Calculated properties

r²SCAN run on Ca2 Ge1 Pd4 Si2 Sn1 in No. 99, 1 + 1 superlattice finished: volume = 19.0 Å³ per atom
GGA-PBEsol run on ZrRu2Ge2 in I4/mmm finished: volume = 16.4 Å³ per atom
r²SCAN+D3(BJ) run on Hf1 Te4 V1 in No. 164, 2 + 2 superlattice finished: volume = 28.0 Å³ per atom
PET-OMat-S (machine-learned potential) run on Al1 Fe3 Si2 in No. 123 finished: volume = 10.9 Å³ per atom